compound & space group & system & theory & remark & result \\
\hline
Sc$_{2}$CoRh$_{3}$Sn$_{2}$ & Fmmm, orthorhombic & -1.5% [100] uniaxial strain & PBEsol & - & density of states within about 0.2 eV of the Fermi level 0.699 states/eV per atom; energy relative to the unstrained cell 1.131 meV/atom; uniaxial stress, positive in tension -1.208 GPa \\
Zr$_{4}$BN$_{3}$ & Pm-3m, cubic & - & HSE06 & - & density of states within about 0.2 eV of the Fermi level 0.271 states/eV per atom \\
Zr$_{4}$NiGaN$_{2}$ & P-6m2, hexagonal & - & LDA & - & density of states within about 0.2 eV of the Fermi level 0.691 states/eV per atom \\
ScHfIn4 & F-43m & - & HSE06 & - & density of states within about 0.2 eV of the Fermi level 0.384 states/eV per atom \\
CuInSn & R-3m, rhombohedral & - & LDA & - & density of states within about 0.2 eV of the Fermi level 0.421 states/eV per atom \\
YAl2 & Fd-3m & - & PBEsol & doubtful & density of states within about 0.2 eV of the Fermi level 0.642 states/eV per atom \\
HfFe$_{4}$Pt & F-43m, cubic & tetrahedral spin order & PBEsol & - & density of states within about 0.2 eV of the Fermi level 1.628 states/eV per atom; largest spin moment on one atom 1.566 μB; energy relative to the parallel start 186.1 meV per Fe atom \\
Mo$_{3}$Al & Fm-3m, cubic & fixed Fe$_{3}$Al cell & TM & - & density of states within about 0.2 eV of the Fermi level 0.508 states/eV per atom; mean Fermi velocity 6.383 10⁵ m/s \\
HfV$_{2}$SiC$_{4}$ & P3m1, trigonal & external pressure of 8 GPa & PBEsol & - & density of states within about 0.2 eV of the Fermi level 0.555 states/eV per atom \\
Y2Cu2Se & P-6m2 & on the lattice of Y2Cu2Te & r2SCAN & - & density of states within about 0.2 eV of the Fermi level 0.560 states/eV per atom \\
HfMoZr2Si4 & Pmmm & on the lattice of HfMoW2Si4 & rMS-RPBEl & - & density of states within about 0.2 eV of the Fermi level 0.458 states/eV per atom \\
ordered Ba$_{0.5}$Sr$_{0.5}$Sn$_{2}$ & P2/m, monoclinic & - & WC & - & density of states within about 0.2 eV of the Fermi level 0.082 states/eV per atom \\
ordered YTe$_{0.5}$S$_{0.5}$ & R-3m, rhombohedral & - & r2SCAN & - & density of states within about 0.2 eV of the Fermi level 0.331 states/eV per atom; mean Fermi velocity 3.775 10⁵ m/s \\
Mg$_{3}$Y$_{3}$PtCu$_{2}$ & P-62m, hexagonal & external pressure of 2 GPa & r2SCAN & - & density of states within about 0.2 eV of the Fermi level 0.941 states/eV per atom \\
Cs$_{2}$RbAuF$_{6}$ & Fm-3m, cubic & - & MGGAC & doubtful: a missing or small moment may come from starting with too little spin, or none & density of states within about 0.2 eV of the Fermi level 1.038 states/eV per atom \\
Ta3CrAl2C2 & P3m1 & +2% biaxial strain in the (0001) plane & LDA & - & density of states within about 0.2 eV of the Fermi level 0.431 states/eV per atom; energy relative to the unstrained cell 11.60 meV/atom; mean in-plane stress, positive in tension 6.577 GPa \\
Hf$_{5}$Cr & Cmmm, orthorhombic & fixed Ti$_{5}$Cr cell & PBEsol & - & density of states within about 0.2 eV of the Fermi level 1.078 states/eV per atom \\
MnPd2PtNi4 & P4/mmm & - & PBEsol & - & density of states within about 0.2 eV of the Fermi level 1.483 states/eV per atom; spin polarisation near the Fermi level -39.41 %; largest spin moment on one atom 3.474 μB; orbital moment of the most magnetic element 0.006 μB; shear modulus (Hill average) 87.77 GPa; Young's modulus (Hill average) 229.9 GPa \\
MoIrSi & P-62m, hexagonal & - & MS2 & - & density of states within about 0.2 eV of the Fermi level 0.863 states/eV per atom \\
cubic BaFeO$_{3}$ & - & +2.4% [001] uniaxial strain & TPSS & - & density of states within about 0.2 eV of the Fermi level 0.233 states/eV per atom; spin polarisation near the Fermi level -13.95 %; largest spin moment on one atom 2.958 μB \\
Nb5CoZn4 & P4/mmm & on the lattice of Hf5CoZn4 & r2SCAN & - & density of states within about 0.2 eV of the Fermi level 0.805 states/eV per atom; spin polarisation near the Fermi level 3.31 %; elastic constant C11 70.29 GPa; elastic constant C12 115.8 GPa; elastic constant C13 136.0 GPa; elastic constant C33 52.20 GPa \\
Hf$_{4}$MoIr$_{3}$ & I4/mmm, tetragonal & - & r2SCAN & - & density of states within about 0.2 eV of the Fermi level 0.336 states/eV per atom; shear modulus (Hill average) 93.15 GPa; Young's modulus (Hill average) 243.8 GPa; elastic constant C11 340.6 GPa; elastic constant C12 166.1 GPa; elastic constant C13 129.5 GPa \\
BaAuZn$_{2}$Pb & I4mm, tetragonal & - & LDA & - & density of states within about 0.2 eV of the Fermi level 0.424 states/eV per atom \\
LaCuO$_{3}$ & R-3c, rhombohedral & +1% (0001) biaxial strain, out-of-plane dimension fixed & r2SCAN & - & density of states within about 0.2 eV of the Fermi level 0.261 states/eV per atom; energy relative to the unstrained cell 2.423 meV/atom; mean in-plane stress, positive in tension 3.734 GPa \\
LaSb & P6$_{3}$/mmc, hexagonal & - & BLYP & - & density of states within about 0.2 eV of the Fermi level 0.126 states/eV per atom; energy relative to the P4/mmm structure -245.6 meV/atom \\
TaPt2S2Se4 & P3m1 & - & LDA & - & density of states within about 0.2 eV of the Fermi level 0.295 states/eV per atom \\
Pb & Im-3m & +1% uniaxial strain along [001], other dimensions held & LDA & - & density of states within about 0.2 eV of the Fermi level 0.563 states/eV per atom; mean Fermi velocity 13.64 10⁵ m/s; energy relative to the unstrained cell 0.251 meV/atom; uniaxial stress, positive in tension 0.324 GPa \\
YScAl$_{6}$ & P4/mmm, tetragonal & - & N12 & - & density of states within about 0.2 eV of the Fermi level 0.331 states/eV per atom \\
Co3Pd2Si5 & P4/mmm & on the lattice of Co3Ni2Si5 & mBEEF & - & density of states within about 0.2 eV of the Fermi level 0.552 states/eV per atom \\
V$_{5}$WRu$_{4}$ & P4/mmm, tetragonal & - & rev-vdW-DF2 & - & density of states within about 0.2 eV of the Fermi level 1.268 states/eV per atom \\
ZrTaNb$_{6}$ & Amm2, orthorhombic & shear strain of +3.6% between the [001] and [010] directions & r2SCAN & - & density of states within about 0.2 eV of the Fermi level 1.426 states/eV per atom; energy relative to the unstrained cell 1.605 meV/atom; shear stress 0.801 GPa \\
ScCu$_{2}$GeP & I4mm, tetragonal & fixed YCu$_{2}$GeP cell & r2SCAN & - & density of states within about 0.2 eV of the Fermi level 0.486 states/eV per atom \\